DFT results

With r2SCAN meta-GGA, we obtain for the (1 1 0) surface of MgGaN [#129] (MgGaN-terminated, with MgGaN beneath) a tensile surface stress averaged over directions of 2.9 N/m.

With r2SCAN meta-GGA, we obtain for the (10$\bar{1}$0) surface of CoSc$_7$Cl$_{12}$ [#148] (Cl-terminated, with Cl, a half layer of Sc$_2$Cl$_2$, ScCl, Cl, ScCl and CoSc beneath) a tensile surface stress averaged over directions of -0.1 N/m.

Calculations on the (110) surface of La3BiO7 [Cmcm] (ending in half a plane of La2Bi2 over 3 O) with r2SCAN meta-GGA yield a tensile surface stress averaged over directions of 1.4 N/m.

With r2SCAN meta-GGA, we obtain for the (0 1 0) surface of ErCd$_3$ [#63] (terminated by 2 Cd, with Er beneath) a tensile surface stress averaged over directions of 0.7 N/m.

Calculations on the (1 1 0) surface of L21 Co$_2$ZrSn (Co$_2$ZrSn-terminated, with Co$_2$ZrSn beneath) with r2SCAN meta-GGA yield a tensile surface stress averaged over directions of 2.2 N/m.

Calculations on the (111) surface of antiperovskite Sc3InN [Pm-3m] (ending in half a plane of N over Sc3In) with r2SCAN meta-GGA yield a tensile surface stress averaged over directions of 0.4 N/m.

With r2SCAN meta-GGA, we obtain for the (1 0 0) surface of L21 MgNi$_2$Sn (terminated by a half layer of Ni, with MgSn beneath) a tensile surface stress averaged over directions of 0.2 N/m.

Calculations on the (2 1 1) surface of bcc Cs (terminated by a half layer of Cs, with Cs beneath) with r2SCAN meta-GGA yield a tensile surface stress averaged over directions of 0.0 N/m.